Simulation summary

| Compound | Space group | Case | Method | Remark | Result |
|---|---|---|---|---|---|
| gas-phase ligand exchange Ru(EtCp)(dmpd) + Al(CH3)3 → Ru(dmpd)(CH3) + Al(EtCp)(CH3)2 | - | dmpd: 2,4-dimethylpentadienyl | ωB97M-V//ωB97X-D3(BJ) | not checked against measurements | ΔH_rxn at 298 K 246.9 kJ mol⁻¹; Gibbs free energy of the products relative to the reactants at 100 °C and 1 bar 236.4 kJ mol⁻¹; Gibbs free energy of the products relative to the reactants at 200 °C and 1 bar 233.3 kJ mol⁻¹; Gibbs free energy of the products relative to the reactants at 300 °C and 1 bar 230.1 kJ mol⁻¹; Gibbs free energy of the products relative to the reactants at 400 °C and 1 bar 226.9 kJ mol⁻¹ |
| CaPtCd | #62 | relaxed using the r2SCAN functional, b the shortest axis and c the longest | DFT (r2SCAN) | - | ρ₀λ product along a (constant mean free path approximation) 19.5 ×10⁻¹⁶ Ω m²; ρλ along the b axis at constant λ 17.1 ×10⁻¹⁶ Ω m²; resistivity–mean free path product for transport along c, constant-λ approximation 16.4 ×10⁻¹⁶ Ω m²; resistivity-mean free path product ρλ in the constant-λ approximation (from the orientationally averaged conductivity) 17.6 ×10⁻¹⁶ Ω m² |
| layer of surface-bound CH3O on (021)-oriented ZrSi2 with silicon termination (unit cell with c < a < b) | - | surface cell area 0.92 nm² | r2SCAN+rVV10//rev-vdW-DF2 | not checked against measurements; the surface itself rearranges; lies above a mixture of thinner and denser layers in rev-vdW-DF2 | mean formation energy per adsorbate at 4.4 per nm², referenced to CH4(g), H2O(g) and H2(g) -0.20 eV |
| m-hafnium dioxide | - | cobalt interstitial defect (Co_i), lowest-energy structure taken separately for each charge | DD-r2SCAN | the supercell may bias an open shell's anisotropy; not checked against measurements | dΔE_f/dε for (001) in-plane biaxial strain (positive in tension), q = +1, ε_F = 0 at the VBM -79 meV/%; linear coefficient of E_f(ε) for uniaxial stress in the [100] direction, ε > 0 in tension, charge state +1, ε_F at the VBM -22 meV/% |
| H transfer from H2O* to iPr-amd* to form HiPr-amd* and OH* on Cu(111) | - | HiPr-amd: N,N'-diisopropylacetamidine, iPr-amd: N,N'-diisopropylacetamidinate | RPBE//rev-vdW-DF2 | - | E_TS − E_IS, with the reactants adsorbed separately as the initial state 0.40 eV |
| AlN (wurtzite), Zn content 8.33% and Ti content 8.33% of cation sites | - | (0001) film, -1% biaxial strain, one Al40Zn4Ti4N48 SQS, single-domain | DFT-PBEsol | not checked against measurements | e33 piezoelectric coefficient 1.59 C m⁻²; e31 piezoelectric coefficient -0.68 C m⁻²; e15 piezoelectric coefficient -0.36 C m⁻²; effective e31 of a clamped film -1.25 C m⁻² |
| ruthenium monoaluminide | #221 | aluminum-on-ruthenium antisite defect (Al_Ru) | r2SCAN + dilute-defect thermodynamics with r2SCAN vibrations | not checked against measurements; uses lower magnetic states in which it wasn't relaxed | lg c_d at thermal equilibrium, 400 °C, stoichiometric material, c_d per lattice site -6.7; log₁₀ of the thermal-equilibrium defect concentration per lattice site at 400 °C for an 0.2 at.% Al excess -2.7; log₁₀ of the thermal-equilibrium defect concentration per lattice site at 400 °C for an 0.2 at.% Ru excess -10.6 |
| rutile germanium oxide | #136 | vacancy on the oxygen sublattice (V_O), charge +1, spin 1/2, about C2v symmetry, nucleus: Ge with 6 O at 1.87 to 1.91 Å, 3.42 Å from the atom with the most spin, mean of 4 alike | hybrid DFT (HSE06) | this charge is never the stable one; the isotropic part lacks core polarization | smallest-magnitude principal value of the ⁷³Ge hyperfine tensor -10.3 MHz; intermediate-magnitude principal value of the ⁷³Ge hyperfine tensor -10.4 MHz; ⁷³Ge A-tensor eigenvalue of largest magnitude -11.2 MHz |
| NHNH adsorbed on the Mo (111) facet | - | - | detailed balance with unit sticking on rev-vdW-DF2 | this method missed its lab check on binding energies | log10 of the desorption rate constant in s⁻¹ at 200 °C -14.5; log10 of the desorption rate constant in s⁻¹ at 300 °C -9.0; log10 of the desorption rate constant in s⁻¹ at 400 °C -5.2 |
| brookite TiO2 with 1 Mg for Ti and 1 O vacancy in 8 formula units | - | lowest arrangement found, stress-free | HSE06 on r2SCAN+rVV10 geometries | the same calculation in r2SCAN+rVV10 missed its lab check; these methods wrongly put other TiO2 phases below rutile; the brookite cell's phonons weren't tested | total energy with respect to the rutile phase -66.2 meV per formula unit |
| free pair of neutral fluorine and tellurium atoms | - | lowest electronic state found, classical scattering, repulsive part of the potential, F projectile on a stationary Te target, lab-frame energy | scalar-relativistic r2SCAN | not checked against measurements | nuclear stopping cross-section S_n(E) at E = 115 eV 84.1 eV Å²; nuclear stopping cross-section S_n(E) at E = 345 eV 154 eV Å²; nuclear stopping cross-section S_n(E) at E = 1149 eV 251 eV Å²; nuclear stopping cross-section S_n(E) at E = 3447 eV 350 eV Å² |
| free pair of neutral hydrogen and molybdenum atoms | - | b = 0 trajectory on the lowest electronic state found, as a function of relative translational energy | scalar-relativistic r2SCAN | not checked against measurements | apsis of the collision at 1 eV 1.197 Å; apsis of the collision at 3 eV 1.110 Å; apsis of the collision at 10 eV 0.940 Å; apsis of the collision at 30 eV 0.739 Å; apsis of the collision at 100 eV 0.519 Å; apsis of the collision at 300 eV 0.3383 Å |
| surface decomposition of CHCHCHCHCH* to CHCHCHCCH* + H* on the Si termination of TaSi2(10-12) | - | - | optB88-vdW//rev-vdW-DF2 | the same calculation in rev-vdW-DF2 missed its lab check; the surface itself rearranges | activation energy from the adsorbed reactant 0.80 eV |
| polar orthorhombic (Pca21) ZrO2 with Er on 6.25% of the cation sites and compensating vacancies on 1.56% of the O sites | - | stress-free, one quasi-random Zr30Er2O63 cell, single domain, axis 1 the long one and 3 along the polarization as counted from fluorite | DFT (r2SCAN) | not checked against measurements | piezoelectric modulus d33 -1.7 pm/V; piezoelectric modulus d31 -2.6 pm/V; piezoelectric modulus d32 -3.2 pm/V; piezoelectric modulus d15 -3.1 pm/V; piezoelectric modulus d24 8.9 pm/V; clamped-film piezoelectric coefficient d33,f along c -3.45 pm/V |
| the reaction TiCpCl3* + AlH2* → TiCpCl2* + AlH2Cl* on Al-terminated Al3Ti(110) | - | - | harmonic transition-state theory on rev-vdW-DF2 | this method missed its lab check on barriers; only an estimate, as no saddle converged | log10 of the site-normalized forward rate constant in s⁻¹ at unit coverages, 200 °C 7.1; log10 of the site-normalized forward rate constant in s⁻¹ at unit coverages, 300 °C 7.8; log10 of the site-normalized forward rate constant in s⁻¹ at unit coverages, 400 °C 8.3; log₁₀(k_−1/s⁻¹), reverse step, per site with θ = 1 for each reacting adsorbate, T = 300 °C -1.0 |
| titanium monocarbide | #225 | cleavage along the (311) plane, cut between atomic planes 0.65 Å apart, with C outermost on one side and Ti on the other, reconstructed in a cell of 5.30 × 6.12 Å at 107° | DFT (r2SCAN) | not checked against measurements; may depend on the slab's thickness; r2SCAN probably overstates the clean faces' magnetism | relaxed work of separation W_sep for the lowest-energy structure found with r2SCAN (both surfaces combined) 5.44 J/m² |
| gas-phase dissociative electron attachment e⁻ + WPhCl5 → WCl5⁻ + Ph | - | - | B2GP-PLYP-D3(BJ)//ωB97X-D3(BJ) | not checked against measurements | thermochemical threshold at 0 K -1.45 eV |
| amorphous In-Ga-Zn-O (In:Ga:Zn = 3:1:1) | - | O atom (bonded to 1 In and 2 Ga at 1.88 to 2.05 Å), melt-quench model no. 1, without defects | HSE06 on r2SCAN geometries | such values missed their lab check; a learned potential made the glass | ¹⁷O NMR quadrupolar coupling parameter C_Q 3.47 MHz |
| iridium | #225 | suspended (110)-oriented film, 1.09 nm in thickness,, 8 layers of atoms, upper face decorated with ordered nitrogen adatoms (9.5 nm⁻²), J ∥ [1-10], T = 300 K | PBEsol + non-self-consistent spin-orbit coupling on rescaled r2SCAN geometries | not checked against measurements | width-normalised ballistic conductance for a chemical potential shift of -0.2 eV 19.3 G₀/nm; width-normalised ballistic conductance for a chemical potential shift of -0.1 eV 18.7 G₀/nm; width-normalised ballistic conductance for a chemical potential shift of +0.1 eV 17.4 G₀/nm; width-normalised ballistic conductance for a chemical potential shift of +0.2 eV 18.1 G₀/nm |
| tungsten silicide | #139 | free-standing [001] NW (diameter 1.03 nm), wire stoichiometry W16Si32, 48 atoms in the 1D unit cell | RPBE on rescaled r2SCAN geometries | this method missed its lab check on elements' work functions | WF 4.39 eV |
| wurtzite AlN with Ca on 8.33% of the cation sites and Ge on 8.33% of the cation sites | - | stress-free, one quasi-random Al40Ca4Ge4N48 cell, single domain | DFT (LDA) | not checked against measurements | C11 342 GPa; C12 134 GPa; C13 114 GPa; C33 321 GPa; C44 97 GPa |
| a Si dangling bond (backed by three C) near the interface of SiO2 on the polar faces of 4H-SiC | - | 0.8 Å into the 4H-SiC from interface 1, the Si face, (0001), of 4H-SiC against SiO2 | HISS | one site in one model; shallow levels aren't counted | stable charge state at the VBM of 4H-SiC 1 e; most stable charge state when E_F lies at the CBM of 4H-SiC -1 e |
| wurtzite Al0.67Sc0.33N(0001) film sandwiched between Ti-terminated TiN(111) electrodes under short-circuit conditions | - | 8 cation planes thick, ordered alloy with zigzag chains of the rarer cation, at +1% biaxial strain, rock-salt TiN strained to fit the film, abrupt single-domain model | LDA on r2SCAN+rVV10 geometries | the same calculation in HSE06 missed its lab check | conduction-band offset from the electrode Fermi level (P away from the interface) 0.42 eV; electron injection barrier at the electrode to which the polarization points 1.33 eV; p-type Schottky barrier with polarisation pointing away from the interface 2.34 eV; hole Schottky barrier height with polarization pointing toward the interface 1.44 eV |
| amorphous In-Zn-O with In:Zn = 1:3 | - | O atom (of a hydroxyl; neighbours Zn at 1.99 Å (which has 4 O), Zn at 2.01 Å (4 O), Zn at 2.02 Å (4 O); H at 0.995 Å; 1.0 Å from the defect) at interstitial H (charge +1; as a hydroxyl; nearest metals Zn at 2.5 Å, Zn at 2.5 Å, Zn at 2.5 Å, Zn at 2.6 Å and Zn at 2.7 Å) | HSE06 ΔSCF on r2SCAN geometries | a learned potential made the glass; without the cell's charged background, about 0.2 eV higher per unit of positive charge | E_B(O 1s) − ⟨E_B(O 1s, defect-free film)⟩ 1.69 eV |
| dissociative electron capture by gaseous SnH(CF3) to give Sn(CF3)⁻ and atomic hydrogen | - | - | ωB97M-V//ωB97X-D3(BJ) | not checked against measurements | thermochemical threshold at 0 K 0.96 eV |
| free pair of neutral zirconium and molybdenum atoms | - | spin-polarized (unrestricted), lowest state found | scalar-relativistic r2SCAN | - | ⟨S**2⟩ at r = 0.3 Å 0.00; ⟨S**2⟩ at r = 0.35 Å 2.01; ⟨S**2⟩ at r = 0.4 Å 1.00; ⟨S**2⟩ at r = 0.45 Å 0.67; ⟨S**2⟩ at r = 0.5 Å 0.64; ⟨S**2⟩ at r = 0.6 Å 0.00 |
| amorphous In-Ga-Zn-O (In:Ga:Zn = 2:1:1) | - | O atom (bonded to 2 In and 1 Zn; 3.25 Å from the defect) at an O vacancy holding one H (charge -1; as H on metal; the missing O was bonded to 2 In and 1 Ga; nearest metals In at 1.9 Å, Ga at 2.1 Å, In at 2.3 Å, Zn at 2.7 Å and Zn at 3.2 Å) | DFT (r2SCAN) | not checked against measurements; a learned potential made the glass; it may ionize in a larger cell; metals trap two of the electrons, and in HSE06 such forms are almost never as stable as charge +1; without the cell's charged background, about 0.2 eV higher per unit of positive charge; with the core hole its sign may differ | O 1s XPS binding energy shift (initial-state approximation) referenced to the mean of all O sites in the defect-free film -0.68 eV; initial-state O 1s core-level binding energy shift relative to the same atom in the defect-free structure -0.08 eV |
| dissociation of an isolated YBr2 molecule into YBr and Br⁻ upon capture of a free electron | - | - | ωB97M-V//ωB97X-D3(BJ) | not checked against measurements | thermochemical threshold at 0 K 0.94 eV |
| gas-phase reaction HfCp2(OiPr)2 → HfCp2H(OiPr) + Me2CO | - | - | PBE0-D3(BJ) | - | imaginary frequency of the transition state (absolute value) 240 cm^-1; C···H separation in the TS structure for the bond undergoing scission 1.734 Å; Hf···O separation in the TS structure for the bond undergoing scission 2.761 Å; transition-state Hf-H bond length (bond being formed) 1.888 Å |
| gas-phase dissociative electron attachment e⁻ + AlCl(SMe) → AlCl⁻ + SMe | - | - | r2SCAN-D4//ωB97X-D3(BJ) | not checked against measurements | thermochemical threshold at 0 K 1.71 eV |
| amorphous Ga-Zn oxide (Ga:Zn = 2:1) | - | O atom (neighbours Ga at 1.81 Å (which has 4 O), Ga at 1.85 Å (4 O), Zn at 1.93 Å (4 O)), defect-free, quenched sample 1 | r2SCAN ΔSCF | not checked against measurements; a learned potential made the glass | E_B(O 1s) − ⟨E_B(O 1s, defect-free film)⟩ 0.25 eV |
| bare (10-10) face of AlN | - | Si atom (bonded to 3 C and N) of intact adsorbed SiMe3(NMe2), 1.08 nm⁻² coverage | PBEsol ΔSCF on r2SCAN+rVV10 geometries | not checked against measurements; at best metastable, as a reacted form is lower | ΔBE(Si 2p3/2) vs. Si bonded to N and 3 C in Me3SiNMe2(g) 0.22 eV |